DFT results

Calculations on the reaction O-H* + SiMe3(OMe) → O-SiMe3* + MeOH (first ligand exchange) on amorphous SiO2 surface bearing 4.1 OH groups per nm² (1.45 nm² surface cell) with ωB97M-V//r2SCAN+rVV10 with a CCSD(T) cluster correction (remark: r2SCAN+rVV10 missed its lab check on barriers; one patch of a glass that a learned potential made) yield an activation barrier (from the adsorbed state) of 1.51 eV, a transition-state energy (relative to the separated reactants) of 0.42 eV, a reverse barrier (from the adsorbed products) of 1.31 eV and an overall barrier (largest rise from any state to a later one, desorption included) of 1.51 eV. Calculations on the etch step (*Si)3SiH + HF(g) → (*Si)3SiF + H2(g) (HF replacing H) on Si(111), with one H on each top Si atom (1.15 nm² cell) with HSE06-D3(BJ)//r2SCAN+rVV10 (remark: r2SCAN+rVV10 missed its lab check on barriers) yield an activation barrier (from the adsorbed state) of 1.49 eV, a transition-state energy (relative to the separated reactants) of 1.36 eV and a reverse barrier (from the adsorbed products) of 2.26 eV.